Formula	Space group	Case	Theory	Remark	Result	measured
In4PAsSb2	R3m	+1% biaxial strain in the (0001) plane	r²SCAN+rVV10	doubtful	N(E) within ~0.2 eV of E_F 0.025 states/eV per atom	-
InGaSSe	-	sheet, -1.5% biaxial strain in its plane	PET-OMat-S+D3(BJ) (machine-learned potential)	without LO-TO splitting	top zone-centre optical mode 309 cm⁻¹	-
FeCoNi	I4mm	-	GGA-PBEsol	-	N(E) within ~0.2 eV of E_F 1.133 states/eV per atom; Fermi velocity averaged over the Fermi surface 2.626 10⁵ m/s; DOS spin polarization near E_F -66.37 %; largest on-site spin moment 2.493 μ_B; ħω_p (directional average) 6.020 eV; ħω_p,ab 6.171 eV	-
Na2Te	P63/mmc, #194	-	GGA-PBE	-	ΔE_f -0.86 eV per atom	Na2Te (II): formation enthalpy -351.5 kJ/mol
face-centered cubic K	-	-	GGA-PBEsol	-	N(E) within ~0.2 eV of E_F 0.757 states/eV per atom; Fermi velocity averaged over the Fermi surface 8.118 10⁵ m/s; ħω_p (directional average) 4.227 eV; mean ρ_0 × λ over crystal directions 21.81 10⁻¹⁶ Ω m²; total energy with respect to the body-centered cubic phase 1.99 meV/atom	K (Im-3m): plasma energy 3.94 eV (from optical plasma edge, core polarisation neglected)
GaAl2N3	P3m1, #156	(0001) biaxial strain, ε = -0.5%	GGA-PBE	-	electron effective mass 0.28 m0	-
Na3ErV2O8	P21/c, #14	-	PBE+U	-	cell volume per atom 14.2 Å³/atom	-
alpha-HFeO2	-	(001) biaxial strain, ε = +0.75%	GGA-PBE	not the ground state	largest on-site spin moment 3.643 μ_B; average in-plane stress (tensile positive) 1.065 GPa	unstrained HFeO2 (α (goethite), Pnma): ordered moment 4 μB (for Fe)
MgPbAl4O8	F-43m, #216	-	MACE-MPA-0 (machine-learned potential)	-	bulk modulus 159 GPa	-
MgSnN2	R-3m, #166	-	AM05	-	cell volume per atom 15.3 Å³/atom	-
PtCo3GeSi3	Pm	-1.2% biaxial strain in the (001) plane	vdW-DF-cx	doubtful: it includes the strain energy of another functional's geometry	elastic strain energy 2.295 meV/atom	-
RuNiGe2	P4/mmm, #123	-	r²SCAN	-	N(E) within ~0.2 eV of E_F 0.466 states/eV per atom; Fermi velocity averaged over the Fermi surface 4.549 10⁵ m/s	-
SnGeSeTe	Pm, #6	-0.8% [010] uniaxial strain	rev-vdW-DF2	-	longest Te bond length in the first coordination shell 3.503 Å; mean lateral strain ε_lat 0.302 %	-
Ru2PtNi	P2/m	at 6 GPa	PET-OMAD-S (machine-learned potential)	-	cell volume per atom 12.9 Å³/atom	-
Fe2Co3Pt	Cmmm, #65	(100) biaxial strain, ε = -0.8%	GGA-PBEsol	-	cell volume per atom 11.5 Å³/atom	-
Mg2GeSiO6	R3, #146	-3.6% (0001) biaxial strain, out-of-plane dimension fixed	r²SCAN+D3(BJ)	-	harmonic average of the effective mass of holes over crystal directions 1.628 m0	-